DFT results

| Crystal | Space group | System | Theory | Remark | Result | measured |
|---|---|---|---|---|---|---|
| Si2CGe | P3m1 | neutral Ge vacancy, 36-atom cell, from the pure elements | PET-MAD-S 1.6 (machine-learned potential) | - | energy of formation -0.44 eV | - |
| ordered Al2P0.5Sb0.5Bi | P3m1 | (11-20) surface, 4.3-Å-thick slab | PET-OMAD-S (machine-learned potential) | - | surface energy per unit area 0.44 J/m^2 | - |
| ordered SiSe1.5S0.5 | C2 | - | PET-OMat-S (machine-learned potential) | - | Hill-averaged shear modulus G_H 13.51 GPa; aggregate Young's modulus Y (VRH) 32.97 GPa; frequency of the highest optical mode at Γ in the computed cell 483.5 cm-1; ΔE_mix vs. I-42d SiS2 and I-42d SiSe2 4.918 meV/atom; ν_VRH 0.220; polycrystalline P-wave velocity 3.344 km/s | - |
| CdZn2S3 | I-4m2 | As substituting for S (next to 2 Cd and 2 Zn), 1 in 15 | PBE0 | doubtful | calculated largest energy gap near the Fermi level 1.773 eV | - |
| RuCo2IrSi8 | Cmmm | - | PW91 | - | density of states N(E) averaged over approximately E_F ± 0.4 eV 0.378 states/eV per atom | - |
| Ir4Pt | I4/m | (110) surface, 8.6-Å-thick slab | GGA-PBEsol | - | electron work function 5.26 eV | - |
| ZrPCl | P3m1 | two-dimensional crystal, 3 ML | HSE06@PBE | doubtful | ionization energy 4.75 eV | - |
| GaAl2PAs2 | Imm2 | (010) surface, 18.0-Å-thick slab | GGA-PBE | - | electron affinity (EA) 4.21 eV | - |
| HfWC | P3m1 | - | GGA-PBEsol | - | elastic tensor component C13 144.6 GPa; elastic tensor component C33 475.1 GPa; elastic tensor component C44 105.7 GPa; ν_VRH 0.300; polycrystalline P-wave velocity 5.202 km/s; shear sound speed (polycrystalline) 2.781 km/s | - |
| diamond cubic elemental silicon | - | (111) surface, H-capped slab of thickness 18.8 Å | GGA-PBEsol | - | electron affinity (EA) 3.96 eV | - |
| Ti4O5 | I4/m | (100) surface, 6.6 Å film | GGA-PBE | - | density of states N(E) averaged over approximately E_F ± 0.2 eV 0.396 states/eV per atom | - |
| CoTi | Pm-3m | (110) surface, 16.6-Å-thick slab | GGA-PBEsol | - | electron work function 4.17 eV | - |
| ordered Hf0.5Ti0.5O2 | I-4m2 | (100) surface, 5.8-Å-thick slab | HSE06 | - | ionization energy 7.67 eV | - |
| PtNiSi2 | - | (010)-oriented film, thickness ≈ 11 Å, indices referred to the ordered cell, Ge substituted for the outermost Si | vdW-DF-cx | - | density of states N(E) averaged over approximately E_F ± 0.2 eV 0.393 states/eV per atom | - |
| zinc-blende gallium monoarsenide | - | - | GGA-PBE | - | polycrystalline P-wave velocity 4.763 km/s; shear sound speed (polycrystalline) 2.816 km/s; Debye temperature from elastic wave velocities 323.2 K | longitudinal speed of sound 5.15 km/s (acoustic velocity for backward Brillouin scattering), transverse speed of sound 3.35 km/s (300 K), Debye temperature 360 K (zinc blende, calorimetric) |
| ordered Ga0.5In0.5Sb | Cm | - | rev-vdW-DF2 | - | density of states N(E) averaged over approximately E_F ± 0.4 eV 0.423 states/eV per atom | - |
| ordered Hf0.5Zr0.5O2 | Pmmn | (100) surface, 5.3-Å-thick slab | GGA-PBE | - | electron affinity (EA) 2.07 eV | - |
| MgSnSSe | R3m | (11-20) surface, 5.9 Å film | GGA-PBE | doubtful: it includes the strain energy of another functional's geometry | surface energy per unit area 0.29 J/m^2 | - |
| α-plumbous fluoride | - | (001) surface, 3.9-Å-thick slab | RPBE | - | calculated minimum vertical band gap 4.421 eV | bulk PbF2 (CaF2 type, Fm-3m): band gap 5.0 eV (approximate) |
| CuO (copper monoxide) | P6_3mc | N_O defect, 1 out of 18 | MACE-MPA-0 (machine-learned potential) | doubtful: it relaxed to a cell whose proportions differ from the given one's by over 8% | ΔE_sub 2.80 eV | - |
| Na4TlCl4Br | R-3m | - | GGA-PBEsol | - | enthalpy of formation -1.62 eV/atom | - |
| Na2NiO2 | P-3m1 | neutral Na_Ni defect, simulation box of 35 atoms | GGA-PBEsol | doubtful: the moment doesn't fit the electron count, so bands are partly filled on this k-mesh | total spin moment per cell 6.514 Bohr magnetons; largest on-site spin moment 0.794 Bohr magnetons | - |
| Fe3NiB4 | Pm | - | PET-OMat-S (machine-learned potential) | - | Hill-averaged shear modulus G_H 141.4 GPa; aggregate Young's modulus Y (VRH) 358.7 GPa; frequency of the highest optical mode at Γ in the computed cell 770.0 cm-1; ΔE_mix vs. Pnma FeB and Pnma NiB -1.398 meV/atom | - |
| B1 indium monoantimonide | - | - | r2SCAN+D4 | doubtful | density of states N(E) averaged over approximately E_F ± 0.4 eV 0.536 states/eV per atom | - |